Si(100)(2×1)-F, one F atop each dimer atom, etch step F2(g) → F (on a further Si and a further Si) + F (on a further Si), with the surface's Si-Si parted (the first reaction of F2 near the Si-Si back bond of (*Si)SiF3; once the site has reacted with 2 F2; Ge in place of one of the site's Si neighbours), 1.18 nm² supercell
functional: r²SCAN+rVV10
remark: a ligand bridges two atoms, which the equation doesn't show
change in zero-point energy from the separated reactants to the product: 0.06 eV

α-cristobalite SiO$_{2}$(101) terminated by 4.9 non-geminal single silanol groups per nm², reaction O-H* + Hf(NEt2)4 → O-Hf(NEt2)3* + HNEt2 (first ligand exchange), 1.63 nm² supercell
functional: r²SCAN+rVV10
remark: other bonds change too
ZPE contribution to the overall reaction energy, with reactants and products both at infinite separation: 0.06 eV

(100)-oriented germanium with a bare surface of tilted dimers in p(2×2) periodicity, etch step F2(g) → 2 F (each on 1 Ge) (F2 breaking its F-F bond), cell area 1.28 nm²
functional: r²SCAN+rVV10
zero-point vibrational energy (ZPVE) contribution to the reaction energy from isolated reactants to product: 0.04 eV

adsorbate-free α-Al$_{2}$O$_{3}$(0001), etch step F2(g) → F (on 1 Al) + F (on 1 O) (F2 breaking its F-F bond), cell area 1.37 nm²
functional: r²SCAN+rVV10
zero-point vibrational energy (ZPVE) contribution to the reaction energy from isolated reactants to product: 0.03 eV

otherwise clean Si0.5Ge0.5(001)-2×1, strained to the lattice of Si (−2.0%), reaction SiH2CH3* → SiH(CH3)* + H* (decomposition of an adsorbed fragment; the group's H moves to a surface Si atom that is three or more bonds from its site, and its Si atom bonds to a surface Ge atom that is two bonds from its site) at the two atoms of one dimer (Si-SiH2CH3 and Si-H), 2.36 nm² cell
functional: r²SCAN+rVV10
remark: a state with two lone dangling bonds may have a lower, spin-polarized form; one random arrangement of the alloy
ZPE correction to the reaction energy: 0.00 eV

a-MgSiO$_{3}$, reaction Si-O + HF → Si-F + H-O of one molecule with one Si-O bond, scission of one typical 1.7 Å bond, first shell of attacked Si: 4 O, of departing O: 2 Si + 1 Mg, O-centered angles involving this bond 110° and 111°
functional: r²SCAN+rVV10
remark: a learned potential made the glass; other bonds change too; the search may have missed a lower form
ZPE(products) − ZPE(free reactant molecule) − ZPE(empty glass): 0.11 eV

hydroxylated (111) surface of bixbyite-type In$_{2}$O$_{3}$, bearing 3.4 bridging OH groups per square nanometre, reaction O-H* + O-ZnEt* → (O)2Zn* + C2H6 (later ligand exchange; following O-H* + ZnEt2 → O-ZnEt* + C2H6; the grafted Zn is bonded to one O and one OH of the surface), 1.78 nm² supercell
functional: r²SCAN+rVV10
remark: may be largely strain
zero-point energy correction to the reaction energy to the separated products: -0.01 eV

bare TiC(100) surface, etch step Cl2(g) → 2 Cl (each on 1 Ti) (Cl2 breaking its Cl-Cl bond), 1.21 nm² supercell
functional: r²SCAN+rVV10
change in zero-point energy from the separated reactants to the product: 0.02 eV

clean Si(001)-2×1, strained by −1.5% in its plane, reaction In (second layer) + Si (top layer) → In (top layer) + Si (second layer) (direct exchange between the top two layers; the two bonded atoms swap places directly, with no adatom or vacancy to help), 2.29 nm² cell
functional: r²SCAN+rVV10
remark: its electronic state is in doubt; the surface rearranged as it relaxed
ZPE correction to the reaction energy: 0.00 eV

a-LaAlO$_{3}$, reaction La-O + HF → La-F + H-O of one molecule with one La-O bond, for cleavage of one typical La–O bond of length 2.5 Å, La center bound to 8 O, departing O bound to 1 Al and 3 La, angles at O of 92°, 98° and 104° to the bond
functional: r²SCAN+rVV10
remark: a learned potential made the glass; other bonds change too; the molecule falls apart with no barrier
ZPE(products) − ZPE(free reactant molecule) − ZPE(empty glass): 0.10 eV

bare W(110), etch step CCl4(g) → CCl (on 3 W) + 3 Cl (each on 3 W) (CCl4 breaking its C-Cl bond), 1.13 nm² cell
functional: r²SCAN+rVV10
change in zero-point energy from the separated reactants to the product: -0.01 eV

amorphous Si3N4 with 4.3 NH2 and 4.3 NH per nm², etch step (*N)3SiF + HF(g) + H2O(g) → (*N)2SiF2 + *NH + H2O(g) (HF breaking the Si-N back bond, with H2O as the proton's relay), at the Si that starts bonded to F at 1.61, N at 1.74, N at 1.74 and N at 1.75 Å, whose 1.74 Å bond breaks, 1.16 nm² cell
functional: r²SCAN+rVV10
remark: its edge-sharing tetrahedra may be unusually reactive; one patch of a glass that a learned potential made; one site of one small amorphous model; the surface is metastable, as it has a lower form
zero-point vibrational energy (ZPVE) correction to the reaction energy, with reactants and products at infinite separation: 0.13 eV

bare Mo(110) surface, reaction WCl5 → WCl4* + Cl* (dissociative adsorption), 1.12 nm² supercell
functional: r²SCAN+rVV10
zero-point correction to ΔE$_{rxn}$, from the separated reactants to the product: 0.00 eV

otherwise H-terminated 4H-SiC(000$\bar{1}$) with bilayer steps, reaction SiHCl(g) → SiHCl* (addition to dangling bonds; the Si atom bridges the two sites) at an atom of a step's edge and a top atom bonded to it (bare Si and bare C), 2.62 nm² supercell
functional: r²SCAN+rVV10
remark: other bonds change too
zero-point correction to ΔE$_{rxn}$, from the separated reactants to the product: 0.08 eV

amorphous AlN, reaction Al-N + HF → Al-F + H-N of one molecule with one Al-N bond, at one 2.04 Å bond picked for a low transition state, with the attacked Al bonded to 4 N, and the leaving N to 4 Al at angles of 87°, 114° and 116° to the bond
functional: r²SCAN+rVV10
remark: a learned potential made the glass; the molecule falls apart with no barrier
ZPE(products) − ZPE(free reactant molecule) − ZPE(empty glass): 0.13 eV

amorphous InGaZnO$_{4}$ surface with an OH density of 6.9 nm⁻², reaction O-H* + O-ZrCl3* → (O)2ZrCl2* + HCl (later ligand exchange; following O-H* + ZrCl4 → O-ZrCl3* + HCl; the grafted Zr is bonded to one O and one OH of the surface), 1.16 nm² supercell
functional: r²SCAN+rVV10
remark: one patch of a glass that a learned potential made
zero-point energy correction to the reaction energy to the separated products: -0.15 eV

bare Ru(0001) surface, etch step XeF2(g) → F (on 3 Ru) + XeF (on 2 Ru) (XeF2 breaking its Xe-F bond), 1.01 nm² supercell
functional: r²SCAN+rVV10
change in zero-point energy from the separated reactants to the product: -0.01 eV